Relaxed structures from a DFT study of interstitial H near the interface of SiO2 on relaxed Si0.25Ge0.75(001)

They can include metastable forms and reference structures, such as a clean host or a free molecule. Learned potentials proposed many of the starting structures, and made any amorphous part.

A periodic cell (Ge70H5O72Si66, charge -1), relaxed in r2SCAN:
213
Lattice="11.2212 0 0 0 11.2212 0 0.0683 0.5976 30.4881" pbc="T T T"
O 10.569 5.604 0.202
O 11.158 0.326 0.336
O 3.591 11.114 0.438
Ge 6.677 1.175 0.496
Ge 1.69 7.433 0.506
O 5.39 9.298 0.468
Si 4.8 4.809 0.728
Si 6.678 6.375 0.744
Si 0.998 1.494 0.785
Si 10.094 10.38 0.774
Si 9.633 4.499 0.935
Si 5.892 8.37 1.725
Si 2.775 0.375 1.809
Ge 5.681 2.931 1.941
Ge 2.918 5.815 1.883
Ge 0.099 8.658 1.948
Ge 8.359 0.182 2.007
Ge 11.072 3.029 2.103
Ge 8.3 5.752 2.356
Ge 4.181 1.598 3.33
Ge 1.466 4.404 3.334
Ge 4.309 7.263 3.295
Ge 7.065 9.823 3.317
Ge 1.583 10.031 3.309
Ge 9.869 7.28 3.419
Ge 9.724 1.587 3.505
Ge 7.01 4.186 3.611
Ge 0.045 0.136 4.748
Si 2.917 8.624 4.742
Ge 5.6 11.304 4.687
Si 2.837 3.003 4.758
Ge 5.571 5.745 4.806
Ge 0.038 5.786 4.774
Si 8.488 8.616 4.827
Si 8.453 2.931 4.986
Ge 1.444 1.595 6.135
Ge 1.48 7.222 6.123
Ge 7.072 7.17 6.146
Ge 7.008 1.484 6.19
Si 4.179 4.36 6.181
Si 9.87 4.379 6.2
Si 4.238 9.971 6.153
Si 9.865 9.981 6.175
Ge 2.856 0.156 7.545
Ge 5.64 8.593 7.541
Ge 0.038 2.985 7.572
Ge 5.599 2.957 7.554
Ge 2.824 5.771 7.567
Ge 8.469 5.763 7.578
Ge 0.037 8.593 7.561
Ge 8.471 11.343 7.585
Ge 4.213 1.576 9.013
Ge 9.849 1.575 8.994
Ge 7.059 4.332 8.985
Ge 1.445 4.36 9.01
Ge 4.231 7.194 8.977
Ge 9.841 7.194 9.007
Ge 1.463 9.972 9
Ge 7.059 9.951 9.002
Si 2.853 2.994 10.4
Si 8.477 2.968 10.384
Ge 11.222 5.738 10.409
Ge 5.62 5.752 10.377
Si 2.864 8.582 10.392
Si 8.442 8.587 10.394
Ge 0.032 11.374 10.414
Ge 5.645 11.375 10.408
Si 9.815 9.96 11.741
Ge 1.468 1.611 11.797
Ge 7.092 1.598 11.793
Si 9.826 4.326 11.781
Si 4.223 4.366 11.767
Ge 1.46 7.154 11.762
Ge 7.037 7.181 11.77
Si 4.244 9.959 11.757
Ge 8.431 5.725 13.144
Ge 11.185 8.54 13.09
Ge 2.909 11.383 13.149
Ge 11.248 3.006 13.221
Ge 5.667 3.056 13.162
Ge 2.838 5.712 13.206
Ge 5.594 8.572 13.191
Ge 8.495 11.365 13.187
Ge 1.394 9.956 14.418
Ge 4.344 1.605 14.569
Ge 9.848 1.601 14.644
Ge 9.842 7.084 14.559
Ge 4.151 7.183 14.639
Ge 7.094 9.919 14.581
Ge 1.456 4.341 14.73
Ge 7.011 4.466 14.685
Si 8.51 8.519 15.936
Si 2.667 8.592 15.911
Si 2.892 2.863 16.04
Si 8.443 3.035 15.992
Ge 0.085 11.338 15.959
Ge 5.764 11.376 15.987
Ge 11.256 5.818 16.141
Ge 5.581 5.921 16.149
Ge 3.787 10.364 17.014
Si 2.053 0.845 17.119
Si 10.307 9.502 17.117
Si 7.212 1.567 17.332
Si 0.848 7.837 17.27
Si 4.267 4.301 17.373
Ge 9.928 4.213 17.5
Si 7.074 7.384 17.457
H 10.955 3.16 17.944
O 8.433 0.899 18.231
O 3.283 5.107 18.448
O 7.769 6.263 18.394
O 6.498 8.539 18.479
H 3.997 10.01 18.479
Si 5.554 2.687 18.556
O 9.86 9.925 18.644
O 1.889 0.763 18.774
O 1.062 7.732 18.899
O 4.376 1.626 18.994
Si 8.937 5.529 19.245
Si 8.993 11.094 19.361
Si 2.918 1.606 19.707
O 2.225 3.049 19.715
Si 2.402 4.634 19.739
O 0.938 5.278 19.696
O 9.994 6.652 19.732
O 6.249 3.226 19.91
Si 0.37 6.77 20.029
Si 6.624 9.186 19.972
O 7.659 10.429 20.004
O 9.971 0.653 20.403
O 8.228 4.818 20.521
O 5.154 9.691 20.464
Si 6.753 4.319 20.98
O 5.692 5.535 20.989
O 3.142 4.982 21.113
O 7.116 8.083 21.056
O 3.15 1.066 21.191
O 3.903 7.471 21.153
O 0.727 7.247 21.488
Si 4.279 5.974 21.656
Si 4.302 8.956 21.658
Si 10.526 11.521 21.907
O 3.017 9.833 22.063
O 9.994 10.033 22.127
O 0.913 11.529 22.185
Si 2.519 11.353 22.347
O 6.823 3.553 22.386
Si 6.849 8.14 22.669
O 9.84 1.343 22.924
O 5.342 8.735 22.896
O 9.93 7.603 23.046
Si 0.421 7.176 23.128
O 4.382 5.813 23.253
O 7.028 6.651 23.254
Si 9.469 9.085 23.324
O 7.844 9.178 23.371
O 11.133 5.614 23.539
O 2.038 6.784 23.621
O 3.145 0.591 23.776
H 0.672 8.502 23.771
Si 6.558 3.13 23.92
O 5.233 2.215 24.079
Si 9.378 1.993 24.327
O 7.781 2.194 24.39
Si 3.276 6.224 24.39
O 10.094 3.412 24.473
Si 10.239 5.006 24.696
Si 7.219 5.959 24.706
O 9.918 9.715 24.735
Si 4.124 1.321 24.849
O 6.468 4.51 24.776
O 8.779 5.676 24.949
O 2.972 4.902 25.28
O 3.976 7.307 25.397
O 9.763 1.009 25.554
O 3.219 2.325 25.729
O 6.588 6.997 25.8
Si 10.275 10.737 25.881
O 4.811 11.5 25.91
O 11.031 5.194 26.099
O 0.667 10.767 26.086
Si 3.267 3.794 26.384
Si 5.181 7.532 26.439
O 5.188 9.091 26.914
O 4.68 4.045 27.142
Si 4.529 10.547 27.203
O 9.62 10.188 27.272
O 2.924 10.46 27.394
Si 1.431 11.027 27.483
O 2.171 3.829 27.557
Si 10.755 5.083 27.657
O 1.299 1.369 27.828
O 4.96 6.625 27.774
O 9.254 5.603 28.011
O 10.944 3.555 28.215
Si 5.236 5.095 28.224
Si 1.19 2.868 28.378
O 6.813 4.744 28.369
O 0.611 6.063 28.39
O 0.65 10.202 28.647
O 5.074 11.148 28.642
Si 10.312 9.73 28.651
O 10.345 8.143 28.925
Si 8.074 5.436 29.088
Si 0.182 7.083 29.567
O 4.529 4.924 29.677
H 7.435 2.339 29.75
O 7.531 6.837 29.756
O 1.619 2.846 29.939
O 9.505 10.425 29.871
O 8.669 4.488 30.288
Si 5.114 11.331 30.271
H 2.765 9.049 30.466

A periodic cell (Ge70H5O72Si66, charge -1), relaxed in r2SCAN:
213
Lattice="11.2212 0 0 0 11.2212 0 0.0683 0.5976 30.4881" pbc="T T T"
O 10.642 5.579 0.105
O 11.149 0.341 0.347
O 3.605 11.139 0.429
Ge 6.698 1.186 0.497
Ge 1.705 7.436 0.454
O 5.402 9.318 0.46
Si 0.99 1.525 0.738
Si 4.826 4.807 0.74
Si 6.705 6.384 0.725
Si 10.103 10.391 0.82
Si 9.693 4.519 0.89
Si 5.912 8.381 1.706
Si 2.777 0.415 1.781
Ge 2.933 5.831 1.861
Ge 0.134 8.658 1.938
Ge 8.368 0.202 2.031
Ge 5.714 2.94 1.954
Ge 11.098 3.05 2.094
Ge 8.347 5.764 2.319
Ge 4.195 1.609 3.322
Ge 1.492 4.42 3.326
Ge 4.326 7.276 3.276
Ge 7.076 9.828 3.317
Ge 1.609 10.05 3.29
Ge 9.896 7.288 3.411
Ge 9.748 1.611 3.504
Ge 7.06 4.204 3.595
Ge 0.065 0.144 4.735
Si 2.941 8.64 4.728
Ge 5.608 11.308 4.682
Si 2.858 3.015 4.752
Ge 0.058 5.793 4.769
Ge 5.599 5.754 4.783
Si 8.508 8.621 4.819
Si 8.478 2.946 4.989
Ge 1.464 1.601 6.127
Ge 1.502 7.234 6.111
Ge 7.091 7.174 6.138
Ge 7.025 1.491 6.179
Si 4.207 4.369 6.167
Si 9.894 4.388 6.203
Si 4.255 9.976 6.153
Si 9.884 9.988 6.165
Ge 2.87 0.16 7.541
Ge 5.617 2.961 7.546
Ge 5.659 8.595 7.537
Ge 0.058 2.986 7.569
Ge 2.847 5.778 7.554
Ge 8.484 5.767 7.575
Ge 0.054 8.598 7.553
Ge 8.487 11.347 7.576
Ge 4.231 1.579 9.007
Ge 9.865 1.576 8.99
Ge 7.076 4.331 8.981
Ge 1.467 4.363 9.002
Ge 4.249 7.194 8.973
Ge 9.857 7.198 9
Ge 1.478 9.973 8.996
Ge 7.078 9.952 8.996
Si 2.868 2.993 10.396
Si 8.492 2.966 10.382
Ge 5.632 5.746 10.373
Ge 11.237 5.737 10.4
Si 2.878 8.58 10.388
Si 8.457 8.584 10.392
Ge 0.045 11.371 10.412
Ge 5.661 11.373 10.401
Si 9.829 9.954 11.741
Ge 1.484 1.607 11.794
Ge 7.106 1.592 11.79
Si 9.842 4.324 11.777
Si 4.235 4.361 11.768
Ge 1.471 7.151 11.757
Ge 7.052 7.173 11.765
Si 4.26 9.955 11.752
Ge 8.443 5.718 13.145
Ge 11.2 8.535 13.093
Ge 2.925 11.377 13.146
Ge 0.039 3 13.217
Ge 5.676 3.045 13.16
Ge 2.841 5.705 13.203
Ge 5.605 8.56 13.185
Ge 8.504 11.353 13.186
Ge 1.413 9.951 14.421
Ge 4.358 1.592 14.573
Ge 9.861 1.59 14.636
Ge 9.854 7.078 14.562
Ge 4.153 7.176 14.633
Ge 7.105 9.899 14.579
Ge 1.466 4.33 14.733
Ge 7.018 4.452 14.681
Si 8.521 8.508 15.945
Si 2.68 8.585 15.922
Si 2.905 2.852 16.044
Si 8.442 3.005 15.984
Ge 0.105 11.336 15.956
Ge 5.77 11.345 15.988
Ge 0.036 5.802 16.146
Ge 5.575 5.905 16.135
Ge 3.794 10.353 17.042
Si 2.063 0.844 17.139
Si 10.324 9.506 17.115
Si 7.215 1.534 17.327
Si 0.85 7.828 17.267
Si 4.271 4.29 17.382
Si 7.064 7.362 17.44
Ge 9.919 4.182 17.492
H 10.945 3.133 17.948
O 8.42 0.885 18.267
O 3.274 5.107 18.439
O 7.723 6.2 18.357
Si 5.558 2.654 18.546
O 6.516 8.512 18.48
H 4.017 9.996 18.508
O 9.919 9.95 18.648
O 1.885 0.786 18.794
O 1.04 7.719 18.913
O 4.379 1.608 19.016
Si 8.887 5.484 19.222
Si 9.014 11.081 19.379
O 0.885 5.236 19.629
Si 2.926 1.607 19.737
Si 2.384 4.653 19.727
O 9.938 6.634 19.684
O 2.27 3.066 19.762
O 6.332 3.141 19.875
Si 0.31 6.716 19.967
Si 6.676 9.125 19.986
O 7.722 10.357 20.029
O 9.962 0.639 20.457
O 8.193 4.824 20.53
O 5.245 9.66 20.524
Si 6.744 4.236 20.981
O 5.595 5.361 20.992
O 7.212 7.97 21.009
O 3.008 5.13 21.11
O 3.134 1.071 21.226
O 4.056 7.479 21.221
O 0.578 7.15 21.482
Si 4.259 5.945 21.714
Si 4.448 8.944 21.78
Si 10.537 11.483 21.943
O 3.164 9.853 22.132
O 9.938 10.005 22.166
O 0.926 11.391 22.16
O 6.875 3.433 22.36
Si 2.539 11.327 22.376
Si 6.983 7.92 22.623
O 5.625 8.78 22.919
O 9.941 1.296 23.027
O 6.883 6.398 23.146
Si 0.337 6.851 23.064
O 10.431 5.696 23.255
O 4.265 5.767 23.295
O 8.238 8.506 23.411
Si 9.684 9.162 23.512
H 3.341 7.847 23.68
O 10.919 8.175 23.74
O 3.022 0.599 23.84
O 1.611 6.383 23.845
O 5.195 2.058 23.939
Si 6.52 2.968 23.864
O 7.715 1.992 24.351
Si 9.327 1.985 24.358
O 9.829 3.494 24.391
Si 3.176 6.502 24.378
Si 9.914 5.067 24.648
O 6.378 4.321 24.748
Si 6.951 5.841 24.677
Si 4.078 1.322 24.849
O 9.589 10.122 24.777
O 8.511 5.735 25.071
O 3.01 5.002 25.231
O 9.817 1.25 25.72
O 3.295 2.419 25.712
O 6.247 6.913 25.662
O 3.639 7.276 25.816
O 10.895 5.301 25.917
O 4.765 11.501 25.91
Si 10.199 10.928 25.995
O 0.59 10.764 26.105
Si 3.305 3.925 26.32
Si 5.015 7.527 26.559
O 5.169 9.108 26.954
O 4.705 4.164 27.125
Si 4.497 10.559 27.211
O 9.56 10.316 27.358
O 2.888 10.472 27.396
O 2.219 3.882 27.523
Si 10.74 5.156 27.508
Si 1.405 11.059 27.479
O 1.296 1.416 27.751
O 10.963 3.625 28.034
O 9.253 5.64 27.96
O 5.087 6.697 27.964
O 0.597 6.147 28.224
Si 1.196 2.929 28.283
Si 5.27 5.118 28.272
O 6.84 4.718 28.405
O 5.051 11.181 28.638
Si 10.293 9.783 28.694
O 0.622 10.281 28.674
O 10.349 8.187 28.893
Si 8.11 5.437 29.071
Si 0.205 7.103 29.469
O 4.55 4.869 29.711
H 7.472 2.351 29.762
O 7.582 6.836 29.755
O 1.536 2.885 29.87
O 9.486 10.415 29.942
O 8.735 4.487 30.255
Si 5.124 11.352 30.262
H 2.788 9.064 30.448

A periodic cell (Ge70H5O72Si66, net moment 1 μB), relaxed in r2SCAN:
213
Lattice="11.2212 0 0 0 11.2212 0 0.0683 0.5976 30.4881" pbc="T T T"
O 10.571 5.555 0.089
O 11.125 0.323 0.326
O 3.571 11.124 0.427
Ge 6.681 1.182 0.507
Ge 1.682 7.429 0.506
O 5.377 9.297 0.453
Si 4.816 4.843 0.717
Si 6.698 6.4 0.721
Si 0.97 1.478 0.802
Si 10.083 10.377 0.835
Si 9.631 4.489 0.886
Si 5.892 8.376 1.722
Si 2.758 0.374 1.813
Ge 5.665 2.944 1.921
Ge 2.918 5.815 1.879
Ge 8.346 0.191 2.039
Ge 0.103 8.655 1.969
Ge 11.054 3.034 2.094
Ge 8.314 5.749 2.317
Ge 4.165 1.607 3.317
Ge 1.455 4.405 3.328
Ge 4.309 7.268 3.288
Ge 7.044 9.824 3.326
Ge 1.59 10.032 3.318
Ge 9.863 7.272 3.42
Ge 9.717 1.6 3.519
Ge 7.01 4.192 3.584
Ge 0.039 0.136 4.749
Ge 5.585 0.095 4.683
Si 2.921 8.625 4.746
Si 2.825 3.005 4.75
Ge 5.572 5.746 4.794
Ge 0.034 5.786 4.773
Si 8.475 8.612 4.823
Si 8.439 2.943 4.986
Ge 1.437 1.597 6.135
Ge 1.475 7.226 6.119
Ge 7.064 7.168 6.147
Ge 6.995 1.489 6.185
Si 4.173 4.361 6.168
Si 9.864 4.381 6.2
Si 4.236 9.976 6.154
Si 9.853 9.979 6.167
Ge 2.846 0.154 7.545
Ge 2.822 5.773 7.55
Ge 5.636 8.595 7.535
Ge 0.029 2.985 7.568
Ge 5.585 2.959 7.552
Ge 8.462 5.763 7.579
Ge 0.025 8.592 7.558
Ge 8.463 11.347 7.568
Ge 4.202 1.576 9.014
Ge 9.836 1.571 8.985
Ge 7.05 4.33 8.983
Ge 1.443 4.363 9
Ge 4.223 7.192 8.967
Ge 9.831 7.195 9.009
Ge 1.452 9.968 9
Ge 7.056 9.954 8.993
Si 2.842 2.994 10.398
Si 8.467 2.965 10.379
Ge 5.608 5.748 10.372
Ge 11.216 5.738 10.402
Si 2.858 8.578 10.387
Si 8.432 8.588 10.393
Ge 5.638 11.373 10.402
Ge 11.241 11.373 10.406
Si 4.234 9.956 11.75
Si 9.81 9.957 11.738
Ge 1.455 1.605 11.787
Ge 7.077 1.598 11.789
Si 9.814 4.331 11.77
Si 4.215 4.358 11.768
Ge 1.452 7.154 11.757
Ge 7.028 7.176 11.762
Ge 8.417 5.719 13.142
Ge 11.176 8.536 13.09
Ge 2.905 11.386 13.127
Ge 11.236 3.006 13.207
Ge 5.656 3.053 13.169
Ge 2.829 5.71 13.198
Ge 5.587 8.568 13.184
Ge 8.485 11.364 13.177
Ge 1.393 9.955 14.406
Ge 4.332 1.594 14.573
Ge 9.84 1.6 14.631
Ge 9.827 7.083 14.56
Ge 4.14 7.181 14.631
Ge 7.086 9.919 14.577
Ge 1.452 4.332 14.718
Ge 6.997 4.456 14.697
Si 8.509 8.527 15.935
Si 2.658 8.584 15.909
Ge 0.077 11.337 15.945
Si 2.885 2.863 16.04
Si 8.419 3.009 15.988
Ge 5.763 11.369 15.996
Ge 11.245 5.814 16.125
Ge 5.56 5.911 16.143
Ge 3.769 10.363 17.014
Si 2.035 0.849 17.11
Si 10.32 9.495 17.102
Si 0.835 7.822 17.247
Si 7.217 1.538 17.343
Si 4.264 4.283 17.372
Si 7.046 7.396 17.42
Ge 9.9 4.208 17.472
H 10.895 3.172 18.024
O 8.422 0.907 18.322
O 7.728 6.324 18.441
Si 5.553 2.662 18.525
O 3.275 5.066 18.496
O 6.462 8.561 18.483
H 3.948 10.011 18.495
O 9.913 9.928 18.659
O 1.857 0.785 18.783
O 1.042 7.691 18.912
O 4.372 1.598 18.979
Si 8.889 5.51 19.211
Si 9.04 11.079 19.371
Si 2.931 1.569 19.698
Si 2.358 4.596 19.736
O 0.87 5.198 19.678
O 9.942 6.614 19.814
O 2.269 3.017 19.884
O 6.213 3.144 19.944
Si 6.678 9.179 19.944
Si 0.328 6.699 19.966
O 7.759 10.351 20.089
O 9.993 0.612 20.473
O 8.168 4.824 20.517
O 5.264 9.74 20.582
Si 6.729 4.249 20.97
O 5.612 5.434 21.02
O 7.08 7.995 21.02
O 2.976 5.107 21.142
O 3.202 0.951 21.165
O 3.982 7.496 21.226
O 0.702 7.157 21.479
Si 4.228 5.936 21.645
Si 4.335 8.989 21.64
Si 10.566 11.465 21.941
O 3.107 9.807 22.228
O 10.079 9.941 22.172
O 0.954 11.458 22.212
O 6.861 3.547 22.414
Si 2.555 11.359 22.376
Si 7.019 7.909 22.603
O 9.905 1.223 23.036
O 5.479 8.699 22.979
Si 0.539 6.901 23.056
O 6.902 6.448 23.207
O 4.229 5.82 23.261
O 11.108 5.464 23.393
O 8.144 8.698 23.37
Si 9.693 9.143 23.502
O 10.742 7.961 23.714
O 3.127 0.639 23.803
O 1.97 7.048 23.804
H 5.036 8.393 23.819
Si 6.593 3.067 23.922
O 5.218 2.24 24.055
O 7.743 2.027 24.36
Si 9.354 1.951 24.364
O 9.912 3.444 24.367
Si 3.27 6.357 24.447
Si 10.212 4.979 24.651
Si 7.241 5.902 24.717
O 6.596 4.423 24.847
O 8.84 5.832 24.812
O 9.674 10.056 24.79
Si 4.081 1.423 24.862
O 4.147 7.544 25.18
O 2.925 5.172 25.455
O 3.166 2.53 25.592
O 9.821 1.206 25.72
O 6.629 7.026 25.734
O 11.036 5.152 26.015
Si 10.238 10.895 26.016
O 4.734 11.628 25.96
O 0.631 10.762 26.108
Si 3.248 3.909 26.417
Si 5.255 7.628 26.408
O 5.259 9.189 26.842
O 4.693 4.1 27.099
Si 4.516 10.61 27.229
O 9.59 10.283 27.36
O 2.914 10.405 27.357
Si 1.438 11.025 27.501
O 2.188 3.861 27.601
Si 10.766 5.088 27.608
O 4.905 6.668 27.643
O 1.374 1.389 27.762
O 9.258 5.604 27.919
O 10.957 3.555 28.142
Si 5.248 5.157 28.189
O 6.827 4.839 28.258
O 0.618 6.097 28.287
Si 1.195 2.865 28.382
Si 10.31 9.749 28.713
O 0.643 10.253 28.675
O 5.047 11.177 28.652
O 10.373 8.151 28.856
Si 8.092 5.475 29.04
Si 0.207 7.084 29.52
O 4.549 5.016 29.627
H 7.423 2.313 29.734
O 7.541 6.87 29.704
O 1.584 2.822 29.934
O 9.492 10.379 29.941
O 8.662 4.498 30.215
Si 5.108 11.349 30.305
H 2.747 9.041 30.432

A periodic cell (Ge70H5O72Si66, charge +1), relaxed in HSE06:
213
Lattice="11.2212 0 0 0 11.2212 0 0.0683 0.5976 30.4881" pbc="T T T"
O 10.563 5.577 0.113
O 11.141 0.314 0.361
Ge 6.686 1.183 0.505
Ge 1.682 7.428 0.51
O 5.388 9.298 0.461
O 3.588 11.118 0.461
Si 4.818 4.853 0.737
Si 0.98 1.479 0.802
Si 6.702 6.401 0.753
Si 10.091 10.373 0.843
Si 9.632 4.503 0.901
Si 5.891 8.384 1.732
Si 2.766 0.382 1.828
Ge 5.676 2.945 1.927
Ge 2.919 5.825 1.892
Ge 8.35 0.196 2.037
Ge 0.109 8.65 1.98
Ge 11.065 3.042 2.096
Ge 8.324 5.758 2.345
Ge 4.177 1.616 3.332
Ge 1.464 4.41 3.336
Ge 4.308 7.279 3.296
Ge 7.055 9.831 3.332
Ge 1.591 10.037 3.327
Ge 9.872 7.282 3.437
Ge 9.722 1.607 3.516
Ge 7.014 4.195 3.594
Ge 0.042 0.144 4.749
Ge 5.591 0.095 4.689
Si 2.833 3.013 4.761
Ge 0.039 5.788 4.783
Ge 5.574 5.753 4.794
Si 2.923 8.633 4.754
Si 8.483 8.62 4.833
Si 8.446 2.946 4.99
Ge 1.442 1.601 6.136
Ge 1.481 7.229 6.126
Ge 7.068 7.172 6.147
Ge 7.003 1.492 6.188
Si 4.18 4.37 6.174
Si 9.866 4.386 6.204
Si 4.237 9.982 6.161
Si 9.862 9.988 6.173
Ge 2.85 0.162 7.547
Ge 5.593 2.965 7.55
Ge 5.638 8.598 7.54
Ge 0.033 2.987 7.569
Ge 2.825 5.776 7.565
Ge 8.465 5.768 7.579
Ge 0.032 8.599 7.559
Ge 8.467 11.349 7.581
Ge 4.208 1.583 9.01
Ge 9.844 1.579 8.992
Ge 7.054 4.336 8.982
Ge 1.442 4.362 9.005
Ge 4.226 7.2 8.975
Ge 9.836 7.201 9.005
Ge 1.458 9.976 8.999
Ge 7.058 9.953 8.999
Si 2.846 2.997 10.398
Si 8.472 2.972 10.379
Ge 11.216 5.74 10.4
Ge 5.613 5.754 10.371
Si 2.858 8.586 10.389
Si 8.437 8.588 10.393
Ge 0.026 11.376 10.41
Ge 5.639 11.377 10.399
Si 9.809 9.962 11.734
Ge 1.464 1.609 11.793
Ge 7.085 1.599 11.781
Si 9.82 4.329 11.773
Si 4.214 4.369 11.761
Ge 1.452 7.156 11.753
Ge 7.03 7.18 11.766
Si 4.24 9.959 11.75
Ge 5.656 3.052 13.149
Ge 8.422 5.721 13.139
Ge 11.177 8.541 13.081
Ge 2.906 11.378 13.142
Ge 11.241 3.008 13.209
Ge 2.829 5.715 13.196
Ge 5.587 8.57 13.185
Ge 8.485 11.365 13.173
Ge 1.392 9.949 14.41
Ge 9.828 7.091 14.549
Ge 4.339 1.601 14.562
Ge 9.839 1.599 14.624
Ge 4.138 7.186 14.631
Ge 7.088 9.92 14.57
Ge 1.449 4.341 14.715
Ge 6.999 4.452 14.675
Si 8.505 8.531 15.933
Si 2.657 8.587 15.915
Ge 0.082 11.342 15.932
Si 2.882 2.861 16.022
Si 8.427 3.012 15.981
Ge 5.757 11.369 15.983
Ge 11.241 5.819 16.118
Ge 5.566 5.911 16.133
Ge 3.768 10.371 17.01
Si 2.038 0.854 17.098
Si 10.318 9.51 17.096
Si 7.208 1.551 17.334
Si 0.829 7.827 17.253
Si 4.262 4.279 17.356
Si 7.056 7.381 17.422
Ge 9.908 4.208 17.467
H 10.914 3.166 17.981
O 8.381 0.892 18.315
O 7.754 6.307 18.416
Si 5.54 2.663 18.53
O 3.275 5.043 18.475
O 6.459 8.534 18.479
H 3.958 10.02 18.489
O 9.902 9.95 18.639
O 1.853 0.797 18.763
O 1.015 7.686 18.91
O 4.358 1.6 18.958
Si 8.892 5.493 19.215
Si 9.018 11.079 19.37
Si 2.924 1.569 19.692
Si 2.364 4.592 19.727
O 0.88 5.197 19.652
O 9.943 6.587 19.821
O 2.268 3.016 19.874
O 6.185 3.153 19.941
Si 6.665 9.161 19.94
Si 0.325 6.684 19.972
O 7.744 10.332 20.068
O 9.967 0.611 20.47
O 8.154 4.801 20.497
O 5.25 9.726 20.561
Si 6.716 4.244 20.975
O 5.61 5.434 21.037
O 7.067 7.992 21.023
O 2.987 5.111 21.117
O 3.199 0.951 21.15
O 3.979 7.499 21.232
O 0.702 7.128 21.483
Si 4.329 8.993 21.639
Si 4.224 5.941 21.652
Si 10.563 11.479 21.938
O 3.107 9.821 22.22
O 10.084 9.958 22.18
O 0.952 11.475 22.187
O 6.857 3.53 22.405
Si 2.551 11.371 22.37
Si 7.011 7.924 22.607
O 9.91 1.239 23.029
O 5.471 8.715 22.973
Si 0.529 6.894 23.064
O 6.896 6.469 23.217
O 4.201 5.824 23.261
O 11.099 5.462 23.411
O 8.135 8.727 23.352
Si 9.687 9.15 23.499
O 10.721 7.956 23.69
O 3.121 0.655 23.793
O 1.952 7.051 23.818
H 5.032 8.419 23.813
Si 6.593 3.06 23.918
O 5.231 2.217 24.05
O 7.754 2.038 24.356
Si 9.361 1.952 24.366
O 9.932 3.437 24.388
Si 3.256 6.363 24.457
Si 10.203 4.976 24.667
Si 7.228 5.901 24.719
O 6.579 4.423 24.828
O 8.823 5.813 24.814
O 9.673 10.036 24.803
Si 4.084 1.422 24.859
O 4.142 7.542 25.184
O 2.923 5.174 25.461
O 3.19 2.541 25.59
O 9.815 1.19 25.714
O 6.616 7.017 25.74
O 11.011 5.166 26.035
Si 10.231 10.885 26.021
O 4.72 11.622 25.959
O 0.623 10.752 26.114
Si 3.249 3.914 26.423
Si 5.248 7.63 26.412
O 5.249 9.191 26.842
O 4.681 4.119 27.125
Si 4.508 10.609 27.23
O 9.585 10.285 27.369
O 2.908 10.409 27.365
Si 1.431 11.023 27.5
O 2.178 3.851 27.594
Si 10.753 5.087 27.624
O 4.906 6.682 27.656
O 1.36 1.384 27.756
O 9.25 5.602 27.953
O 10.952 3.553 28.148
Si 5.241 5.175 28.208
O 6.816 4.848 28.293
O 0.607 6.089 28.308
Si 1.187 2.859 28.374
Si 10.311 9.752 28.716
O 0.641 10.254 28.678
O 5.037 11.172 28.659
O 10.375 8.157 28.863
Si 8.084 5.479 29.068
Si 0.197 7.085 29.526
O 4.545 5.048 29.649
H 7.427 2.325 29.735
O 7.536 6.87 29.741
O 1.58 2.808 29.926
O 9.504 10.381 29.951
O 8.657 4.507 30.245
Si 5.109 11.344 30.307
H 2.747 9.042 30.441
